First-principles data

Formula & Space group & System & Functional & Remark & Result & experiment \\
\hline
MgNb2Pt9 & P4/mmm & - & SevenNet-l3i5 (machine-learned potential) & - & shear modulus (Hill average) 57.57 GPa; Young's modulus (Hill average) 158.1 GPa; elastic constant C11 273.2 GPa; elastic constant C12 180.6 GPa; elastic constant C13 174.0 GPa; elastic constant C33 270.7 GPa & - \\
Na5H4F & R-3m & +1% (0001) biaxial strain & r2SCAN & - & computed smallest direct gap 4.919 eV & - \\
α-Sn & Fd-3m & +4.5% shear strain between [001] and [110] & OFR2 & - & density of states within about 0.2 eV of the Fermi level 0.053 states/eV per atom; energy relative to the unstrained cell 8.218 meV/atom; shear stress 1.296 GPa & - \\
Sr2Ta2O7 & Cmc21 & +3% biaxial strain in the (001) plane, other dimensions held & r2SCAN & - & mean distance to the nearest neighbour 2.075 Å; shortest distance from Sr to its first shell of neighbours 2.553 Å; longest distance from Sr to its first shell of neighbours 2.922 Å & - \\
Mo2GaC MAX phase & - & uniaxial strain ∥ [0001]: -2.4% & MS0 & - & computed band gap 0.00 eV & unstrained Mo2GaC (MAX phase, P63/mmc): band gap = 0 eV (a metal, no gap) \\
Pd8Mn & I4/mmm & spins alternating (001) planes & PBEsol & doubtful: the k-mesh, or the interpolation on it, may be too coarse & energy relative to the ferromagnetic start -38.69 meV per Mn atom & - \\
intermetallic MgLuCu2 & Cmcm & - & PBEsol & without LO-TO splitting & highest zone-center phonon frequency 246 cm-1 & - \\
GaSb & Cmcm & - & r2SCAN & doubtful: it relaxed to a cell whose proportions differ from the given one's by over 8% & bulk modulus 33 GPa & GaSb (zincblende, F-43m): bulk modulus = 56 GPa \\
Ir4Rh4Zn4MgAl3 & P-42m & - & PET-OMAD-S (machine-learned potential) & - & formation energy -0.59 eV/atom & - \\
intermetallic VSn2 & Fddd & - & r²SCAN+rVV10 & - & computed band gap 0.00 eV & - \\
Mg4Co8Al3Si & Pm-3m & - & SevenNet-l3i5 (machine-learned potential) & - & shear modulus (Hill average) 66.08 GPa; Young's modulus (Hill average) 173.1 GPa; elastic constant C11 217.4 GPa; elastic constant C12 118.9 GPa; elastic constant C44 80.46 GPa; Poisson's ratio (Hill average) 0.310 & - \\
magnesium tin iodide (MgSn2I6) & C2/m & - & LDA & - & mean electron effective mass 0.43 m_e & - \\